Q: What does transition-state theory on ωB97M-V//r2SCAN+rVV10 give for the reaction O-H* + Hf(MeCp)2Me(OMe) → O-Hf(MeCp)2Me* + MeOH (Hf(MeCp)2Me(OMe) = methoxo(methyl)bis(methylcyclopentadienyl)hafnium) at a full inhibitor layer of bis(dimethylamino)dimethylsilane (bound by SiMe2(NMe2)2 + H* → SiC4H12N* + C2H7N; 2.1 per nm²) on OH-terminated amorphous SiO2 (4.1 OH nm⁻²) (1.45 nm² supercell, gas pressure 10 Pa) (remark: not checked against measurements; one patch of a glass that a learned potential made; the slab has a lower form; with estimated vibrations)?
A: The log10 of the surface reaction rate constant relative to the adsorbed state, k in s⁻¹, T = 250 °C is -2.8.

Task: estimate the transition-state theory on optB88-vdW//r2SCAN+rVV10 result for the reaction Hf(MeCp)2Me(OMe) → Hf(MeCp)2(OMe)* + Me* (Hf(MeCp)2Me(OMe) = methoxo(methyl)bis(methylcyclopentadienyl)hafnium) at a full inhibitor layer of 3-hexyne (bound by hexyne → C6H9* + ½ H2; 3.4 per nm²), less one molecule per cell, on bare W(110) (1.48 nm² cell, gas at 10 Pa) (remark: not checked against measurements; from a constrained structure, not a true saddle; with estimated vibrations).
Answer: log10 of the surface reaction rate constant relative to the adsorbed state, k in s⁻¹, T = 250 °C -9.9

Task: estimate the transition-state theory on HSE06-D3(BJ)//r2SCAN+rVV10 result for the reaction Mo(CO)6 → MoC6O6(NH2)* (in which the surface's Si-N bond parts, with what it took from the surface in brackets) at a full inhibitor layer of CF3COOH (bound by CF3COOH + NH2* → C2O2F3* + NH3; 3.4 per nm²), less one molecule per cell, on a-Si3N4 surface bearing 4.3 NH2 groups and 4.3 NH groups per nm² (1.16 nm² supercell, gas pressure 10 Pa) (remark: not checked against measurements; its edge-sharing tetrahedra may be unusually reactive; one patch of a glass that a learned potential made; the slab has a lower form; with estimated vibrations).
Answer: log10 of the surface reaction rate constant relative to the adsorbed state, k in s⁻¹, T = 250 °C -9.7

Q: What does transition-state theory on optB88-vdW//r2SCAN+rVV10 give for the reaction O-H* + Mo(cht)(CO)3 → O-Mo(CO)3(cht·H)* (Mo(cht)(CO)3 = tricarbonyl(cycloheptatriene)molybdenum) on OH-terminated amorphous Al2O3 (7.2 OH nm⁻²) (1.11 nm² supercell, gas pressure 10 Pa) (remark: r2SCAN+rVV10 missed its lab check on sticking probabilities; a lower path may exist; one patch of a glass that a learned potential made; the slab has a lower form; with estimated vibrations)?
A: The log10 of the surface reaction rate constant relative to the adsorbed state, k in s⁻¹, T = 250 °C is -0.1.